DFT results

Task: estimate the r2SCAN+rVV10 result for an F atom (bonded to Ga of the surface) of reacted WF6 (split into F5W (on Ga and O) and F (on Ga)) on clean β-Ga2O3(010) surface (surface coverage 0.73 nm⁻²) (remark: the surface is metastable, as it has a lower form; other products may be lower).
Answer: bond length F-Ga (to the surface) 1.75 Å and height above the adsorbate-free surface's top heavy atom 1.6 Å